Simulation summary

Task: estimate the r2SCAN ΔSCF result for S on Ge's site next to Sn on Ge's site in diamond-cubic Ge (space group Fd-3m) (at the measured lattice, charge +2, atom: Ge with 3 Ge at 2.45 to 2.46 Å and 1 S at 2.50 Å, 2.5 Å from the defect) (remark: such values missed their lab check; one k-point can split like atoms by about 0.3 eV).
Answer: Ge 2p initial-state CLS vs. defect-free bulk 1.04 eV